thermal ALD of RuAl on Al/Ru-terminated RuAl(110) from Ru(dmbd)(CO)3, then Al(CH3CH(CH2)CH3)3, doses: 10 Pa for 2 s then 100 Pa for 10 s, with 5 s purges, dmbd: 2,3-dimethylbutadiene / a mean-field microkinetic model on RPBE//rev-vdW-DF2 (worse than guessing on published processes) (remark: this model missed its lab check; the model has no sink for the precursor's carbon, so any that stays limits growth; no growth of RuAl, with solid C favoured; that may be false, as this functional puts deposition too far uphill) / net growth per cycle (GPC) of Al at 100 °C 0.00 atoms/nm² / net growth per cycle (GPC) of Ru at 100 °C 0.00 atoms/nm² / net growth per cycle (GPC) of Al at 200 °C 0.0055 atoms/nm² / net growth per cycle (GPC) of Ru at 200 °C 0.00 atoms/nm² / net growth per cycle (GPC) of Al at 300 °C 0.0057 atoms/nm² / net growth per cycle (GPC) of Ru at 300 °C 0.00 atoms/nm²
thermal ALD NiAl on an Al-terminated NiAl (100) substrate, with a Ni(CH2CHCH2)Cp dose followed in turn by Al(CH3)3 and H2 doses, doses: 10 Pa for 2 s then 100 Pa for 10 s then 100 Pa for 10 s, with 5 s purges / a mean-field microkinetic model on RPBE//rev-vdW-DF2 (worse than guessing on published processes) (remark: this model missed its lab check; growth from the precursor alone may be false; the precursor already loosens a ligand as it lands; the model has no sink for the precursor's carbon, so any that stays limits growth; saturation is unsure, as dense layers rebuild the surface; no growth of NiAl, with solid C favoured; that may be false, as this functional puts deposition too far uphill; the co-reactant alone keeps depositing its own metal) / net growth per cycle (GPC) of Al at 300 °C 0.11 atoms/nm² / net growth per cycle (GPC) of Ni at 300 °C 0.055 atoms/nm²